Simulation summary

According to Stillinger-Weber (force field), a sheet of Se3TeW2 (uniaxially strained in-plane by +2.25%, normal to a shortest lattice vector) has an energy relative to the unstrained cell of 5.677 meV/atom and a uniaxial stress, positive in tension of 2.475 N/m.

At the PBE+D3(BJ) level, Ag4ClI3 in P3m1 (+1.5% shear strain between [1-100] and [0001]) shows an energy relative to the unstrained cell of 0.112 meV/atom and a shear stress of 0.085 GPa.

At the PBEsol level, Hf3ZrO8 in Amm2 (-0.75% biaxial strain in the (010) plane) shows an energy relative to the unstrained cell of 1.383 meV/atom and a mean in-plane stress, positive in tension of -2.420 GPa.

At the PET-MAD-S 1.6 (machine-learned potential) level, AuSn2 in Pbca (-0.75% biaxial strain in the (001) plane) shows an energy relative to the unstrained cell of 0.370 meV/atom and a mean in-plane stress, positive in tension of -0.305 GPa.

At the PET-OMAD-S (machine-learned potential) level, perovskite potassium magnesium trifluoride in No. 221 ((001) in-plane biaxial strain of +1%) shows an energy relative to the unstrained cell of 1.188 meV/atom and a mean in-plane stress, positive in tension of 1.461 GPa.

At the r2SCAN level, β-silver(I) telluride (shear strain of +1.5% between the [010] and [100] directions) shows an energy relative to the unstrained cell of 0.284 meV/atom and a shear stress of 0.263 GPa.

According to PBEsol, a sheet of Hf3Se8V (biaxially strained in plane by +0.8%) (remark: doubtful) has an energy relative to the unstrained cell of 1.204 meV/atom and a mean in-plane stress, positive in tension of 0.617 N/m.

According to PET-OMAD-S (machine-learned potential), BrClK2 in No. 12 (shear strain of +2.25% between the [100] and [010] directions) has an energy relative to the unstrained cell of 0.719 meV/atom and a shear stress of 0.316 GPa.

At the r2SCAN+SOC level, Sn2SSe in Pmm2 (-2% biaxial strain in the (001) plane) shows an energy relative to the unstrained cell of 6.789 meV/atom and a mean in-plane stress, positive in tension of -2.080 GPa.

At the LDA level, S5Se3Sn4 in No. 160 (-2.25% [1-100] uniaxial strain, lateral dimensions fixed) shows an energy relative to the unstrained cell of 3.481 meV/atom and a uniaxial stress, positive in tension of -2.154 GPa.

At the MACE-MPA-0+D3(BJ) (machine-learned potential) level, Zn4GeSiO8 in I-4 (+4.5% uniaxial strain along [100]) shows an energy relative to the unstrained cell of 4.879 meV/atom and a uniaxial stress, positive in tension of 3.089 GPa.

According to rev-vdW-DF2, Nb2Se5Te3W2 in No. 156 ((0001) in-plane biaxial strain of -0.5%) has an energy relative to the unstrained cell of 0.771 meV/atom and a mean in-plane stress, positive in tension of -0.899 GPa.

At the PBEsol level, β-quartz silicon dioxide ((10-10) in-plane biaxial strain of -2.4%) shows an energy relative to the unstrained cell of 10.39 meV/atom and a mean in-plane stress, positive in tension of -4.821 GPa.

According to rVV10, molybdic oxide-II ([010] axis strained uniaxially by +1.6%) has an energy relative to the unstrained cell of 2.156 meV/atom and a uniaxial stress, positive in tension of 3.422 GPa.

According to PET-OMat-S (machine-learned potential), PtW in No. 123 ([110] axis strained uniaxially by -4.5%) has an energy relative to the unstrained cell of 18.84 meV/atom and a uniaxial stress, positive in tension of -8.261 GPa.

At the PBE+D3 level, AsGa6P5 in No. 156 (+2% (0001) biaxial strain, out-of-plane dimension fixed) shows an energy relative to the unstrained cell of 9.920 meV/atom and a mean in-plane stress, positive in tension of 3.633 GPa.

According to SCAN, AgAl in No. 187 ((0001) in-plane biaxial strain of -1.6%) (remark: doubtful) has an energy relative to the unstrained cell of 4.235 meV/atom.

At the SevenNet-l3i5 (machine-learned potential) level, scandium orthotantalate in No. 36 (+1.6% (100) biaxial strain, out-of-plane dimension fixed) shows an energy relative to the unstrained cell of 5.344 meV/atom and a mean in-plane stress, positive in tension of 3.872 GPa.

According to PET-OMat-S (machine-learned potential), MgO4Zn3 in No. 156 ((0001) in-plane biaxial strain of +1.6%) has an energy relative to the unstrained cell of 4.010 meV/atom and a mean in-plane stress, positive in tension of 3.171 GPa.

At the PET-OMAD-S (machine-learned potential) level, silicon diphosphate in No. 176 (+2% (0001) biaxial strain, out-of-plane dimension fixed) shows an energy relative to the unstrained cell of 4.520 meV/atom and a mean in-plane stress, positive in tension of 2.983 GPa.

According to PBEsol, Co2GeSi in No. 4 ((001) in-plane biaxial strain of +0.5%) has an energy relative to the unstrained cell of 0.562 meV/atom and a mean in-plane stress, positive in tension of 1.769 GPa.

According to PBE, Co2Fe5Ni2Pd in No. 123 ([001] axis strained uniaxially by -1.5%) (remark: doubtful) has an energy relative to the unstrained cell of 1.013 meV/atom.

According to r2SCAN, CdHg3MgTe6Zn in No. 1 ([010] axis strained uniaxially by +1.2%) has an energy relative to the unstrained cell of 0.587 meV/atom and a uniaxial stress, positive in tension of 0.495 GPa.

At the MACE-MPA-0+D3(BJ) (machine-learned potential) level, MoS3SeW in No. 156 ((0001) in-plane biaxial strain of +1%) shows an energy relative to the unstrained cell of 3.285 meV/atom and a mean in-plane stress, positive in tension of 2.793 GPa.